Calculated properties

amorphous mixed oxide of indium, gallium and zinc in the atomic proportions 3:1:1, In atom (bonded to 5 O; 3.57 Å from the defect) at an O vacancy holding two H (charge 0; as two H on metals; the missing O was bonded to 1 In and 2 Ga; nearest metals Ga at 2.0 Å, Ga at 2.2 Å, In at 2.7 Å, In at 3.4 Å and In at 3.6 Å)
functional: r²SCAN
remark: not checked against measurements; a learned potential made the glass; with the core hole its sign may differ
initial-state In 1s core-level binding energy shift relative to the In average in the defect-free film: -0.24 eV
initial-state chemical shift of the In 1s XPS binding energy from the same atom's defect-free value: 0.13 eV

V_O+H near the SiO2/Si0.75Ge0.25(001) interface, with the Si0.75Ge0.25 strained to Si, 1.8 Å into the amorphous SiO2 from interface 1
functional: HSE
remark: one site in one model; not checked against measurements
hydrogen binding energy referenced to the free atom (Fermi energy at the Si0.75Ge0.25 valence-band maximum, positive if favourable): 2.04 eV

interstitial H near the HfO2/GaAs(110) interface, 0.2 Å into the GaAs from interface 2, the lower (110) face of GaAs against HfO2, bonded to 1 O at charge +1, bonded to 2 Hf at charge -1
functional: HSE
remark: one site in one model; one charge is only metastable; this method missed its lab check; includes rebonding
Franck–Condon (vertical) charge transition level, 0 → +1, above the GaAs valence band edge: -0.09 eV
relaxation energy after the vertical transition from charge 0 to +1: 1.59 eV
mass-weighted distortion ΔQ (+1/0): 7.4 amu^½ Å

SiF4(ads) → SiF3(ads) + F(ads) over Si-precovered (14.4 per nm²) Ru/Si-terminated RuSi(110) of the CsCl type, 0.97 nm² cell
functional: r²SCAN+rVV10//rev-vdW-DF2
remark: the same calculation in rev-vdW-DF2 missed its lab check on clean surfaces' barriers; the surface itself rearranges
reverse activation energy relative to the separately adsorbed products: 1.11 eV

rhombohedral lanthanum aluminium oxide (R-3c), complex of Sr substituting for La and N substituting for O, charge +2, C1 symmetry, local vibrational mode: the 3rd highest of 3 found about its light atoms
functional: RPBE at r²SCAN's lattice
remark: its lab check passed, but had no case like this; may lie within the host's longitudinal optical band
harmonic frequency: 762 1/cm

adsorbate-free Mo(110), C atom (bonded to 3 H and O; one of 4 alike) of intact adsorbed Ti(OMe)4, coverage 0.89 per nm²
functional: r²SCAN+rVV10
min. C-H bond distance: 1.09 Å
maximum bond distance r_max(C–H): 1.10 Å
d(C–O): 1.42 Å
height above the topmost non-hydrogen atom of the adsorbate-free surface: 3.2 Å

an adlayer of acac on Ir(100), 1.19 nm² cell, acac: acetylacetonate
functional: rev-vdW-DF2
work function at an adsorbate density of 0.8 nm⁻²: 5.11 eV
mean Bader charge per adsorbate at 0.8 per nm²: -0.69 e
work function at an adsorbate density of 1.7 nm⁻²: 4.67 eV
mean Bader charge per adsorbate at 1.7 per nm²: -0.73 e
work function at an adsorbate density of 2.5 nm⁻²: 3.72 eV
mean Bader charge per adsorbate at 2.5 per nm²: -0.75 e

amorphous InGaZnO4 (cooled at 3 K/ps), O atom (neighbours Ga at 1.87 Å (which has 4 O), Zn at 1.97 Å (4 O), Zn at 2.00 Å (4 O), In at 2.20 Å (6 O)), defect-free, quenched sample 7, 1 eV broadening, energy scale calibrated to ZnO's measured peak
functional: r²SCAN with a full core hole
remark: not checked against measurements; a learned potential made the glass
oxygen K-edge photoabsorption cross section at peak 1 of 3: 1.10 Mb
oxygen K-edge photoabsorption cross section at peak 2 of 3: 1.08 Mb
O K-edge absorption cross section at the 3rd of 3 peaks: 0.32 Mb